| crystal | symmetry | system | functional | remark | interaction energy of the pair (negative for attraction) [eV] |
|---|---|---|---|---|---|
| Sc2PdPt8Bi | #139 | pair in the middle configuration | HISS | doubtful: it includes the strain energy of another functional's geometry | -0.001 |
| Na10Pd5S9O | #8 | near configuration | OFR2 | doubtful: it includes the strain energy of another functional's geometry | -0.290 |
| Nb5AsTe2 | #1 | pair in the middle configuration | r²SCAN+SOC | doubtful: it includes the strain energy of another functional's geometry | -0.559 |
| Be7FeCu8 | #65 | pair in the middle configuration | DFT (PBEsol) | doubtful | -0.025 |
| Zn4AuP7 | #1 | large pair separation | DFT (PBEsol) | doubtful: the reference from which the result counts may be unsound | -0.111 |
| La2Nb25C27 | #139 | pair in the middle configuration | HSE06 hybrid DFT | doubtful: it includes the strain energy of another functional's geometry | 0.763 |
| Sr6Y3CdAg5 | #65 | near configuration | HSE06 hybrid DFT | doubtful: it includes the strain energy of another functional's geometry | -0.021 |
| Mg7AuC12 | #1 | pair in the middle configuration | r²SCAN+rVV10 | - | -0.586 |
| Ca4Y7PbO16 | #12 | large pair separation | r²SCAN+rVV10 | - | -0.733 |
| Zr5TaAsN5 | #1 | large pair separation | DFT (PBEsol) | doubtful: the reference from which the result counts may be unsound | -1.238 |
| Pd8Al7Ga | I4/mmm | close pair | HSE06 hybrid DFT | doubtful: it includes the strain energy of another functional's geometry | -0.003 |
| TaTi9Rh6 | #65 | near configuration | r²SCAN+SOC | doubtful: it includes the strain energy of another functional's geometry | 0.022 |
| Sc2Cu2Hf2AsS7 | Pmc21 | far pair | HSE06 hybrid DFT | doubtful: it includes the strain energy of another functional's geometry | -0.134 |
| La3Rh18Ga2Si10 | #5 | pair in the middle configuration | SOGGA | doubtful: it includes the strain energy of another functional's geometry | 0.004 |
| Bi6S11I | #12 | near configuration | r²SCAN+D4 | doubtful: it includes the strain energy of another functional's geometry | -1.641 |
| Zn11CdS2Se10 | #1 | pair in the middle configuration | vdW-DF-cx | doubtful: it includes the strain energy of another functional's geometry | -0.073 |
| BeAl6P2As5 | C2 | middle pair | GFN1-xTB (tight binding) | doubtful: it includes the strain energy of another functional's geometry | -0.002 |
| Pb8Sn4S9BrSe2 | P1 | middle pair | HSE06 hybrid DFT | doubtful: it includes the strain energy of another functional's geometry | 0.210 |
| Be2Cd5GaSe8 | #1 | near configuration | HSE06 hybrid DFT | doubtful: it includes the strain energy of another functional's geometry | -0.927 |
| Ga6Al3As5TeSb3 | Cm | close pair | SCAN+rVV10 | doubtful: it includes the strain energy of another functional's geometry | 0.239 |
| Sn2Si6C2Ge5P | #8 | large pair separation | HSE06 hybrid DFT | doubtful: it includes the strain energy of another functional's geometry | 0.354 |
| Na2ZrGe2SO6 | P1 | far pair | rev-vdW-DF2 | doubtful: it includes the strain energy of another functional's geometry | 0.574 |
| CdMo11Ir4 | #1 | pair in the middle configuration | HSE06 hybrid DFT | doubtful: it includes the strain energy of another functional's geometry | 0.452 |
| Ga6Al9As2P10Sb3 | #5 | near configuration | N12 | doubtful: the reference from which the result counts may be unsound | 0.068 |
| Ag4Zn2Sn2S2Te5I | #1 | near configuration | r2SCAN meta-GGA | doubtful | -0.546 |
| NbNi17 | #12 | pair in the middle configuration | PET-OMat-S (machine-learned potential) | - | -0.236 |
| Sc6FeRu8Sn3 | Cm | close pair | DFT (PBEsol) | doubtful: the reference from which the result counts may be unsound | -0.072 |
| Pb6SbSnS8 | #1 | large pair separation | SevenNet-l3i5 (machine-learned potential) | - | 0.172 |
| MgCd7Se4Te4 | Cm | close pair | SCAN+rVV10 | doubtful: it includes the strain energy of another functional's geometry | -0.264 |
| Mg5InY8Ga2 | #107 | large pair separation | TM | doubtful: it includes the strain energy of another functional's geometry | 0.091 |
| Sr4Ta2PN5 | #15 | large pair separation | DFT (PBEsol) | - | -0.435 |
| Ni7SiAl8 | I4/mmm | close pair | HSE03 | doubtful: it includes the strain energy of another functional's geometry | 0.067 |